Computed values

We ran Boltzmann equation in PET-MAD, on a structure that the potential relaxed and DFT didn't on tetragonal sodium barium tin sulfide Na<sub>2</sub>BaSnS<sub>4</sub> in #122 (temperature: 300) and found that its orientationally averaged κ<sub>ph</sub> at T = 300 K from the BTE with MLIP force constants is 0.90 W m⁻¹ K⁻¹, its maximum directional lattice thermal conductivity κ<sub>lat</sub> at T = 300 K (BTE with MLIP force constants) is 1.05 W m⁻¹ K⁻¹, its MLIP-BTE phonon thermal conductivity at 300 K, minimised over all directions is 0.82 W m⁻¹ K⁻¹, its max-to-min anisotropy ratio of the phonon thermal conductivity at 300 K from BTE calculations with a machine-learned force field is 1.28, its isotopically pure mean κ<sub>L</sub> at 300 K (MLIP, BTE) is 0.90 W m⁻¹ K⁻¹ and its MLIP-predicted mean relative line width of the phonon modes at 300 K from the Peierls-Boltzmann equation is 5.2 %.

When rhombohedral potassium barium strontium arsenide K<sub>2</sub>BaSrAs<sub>2</sub> in #160 is calculated with r2SCAN+rVV10, the enthalpy of formation is -0.94 eV per atom.

We ran HSE06 hybrid DFT on rhombohedral AlSiTe in #166 and found that its calculated bandgap energy is 1.50 eV.

When hexagonal K<sub>6</sub>CaTeSe<sub>3</sub> in #186 (element: K) is calculated with r2SCAN+rVV10, harmonic, the 1D u<sub>rms</sub>(K) at 298 K (r2SCAN) is 0.180 Å.

When PrPd6In6 in P6/mmm is calculated with r2SCAN+rVV10, the average volume per atom is 19.1 Å^3/atom.

When orthorhombic cesium magnesium aluminum fluoride CsMgAlF<sub>6</sub> in #74 is calculated with HSE06 hybrid DFT, the calculated minimum direct band gap is 9.42 eV, the crystallographic density D<sub>x</sub> is 3.84 g/cm³ and the E<sub>compound</sub> − E<sub>competing</sub> phases is -42 meV/atom.

When orthorhombic lanthanum nickel silicide LaNi<sub>4</sub>Si in #65 is calculated with r2SCAN meta-GGA, the average volume per atom is 14.1 Å^3/atom.

When Ca4In5N4 in I4/mmm is calculated with r2SCAN+rVV10, the enthalpy of formation is -0.65 eV per atom.